Compound, Symmetry, Method, D(E) averaged from about 0.4 eV below to about 0.4 eV above E_F [states/eV per atom]
Ag3 Ca2 Sc1, "P4/mmm, no. 123", DFT (r2SCAN), 0.694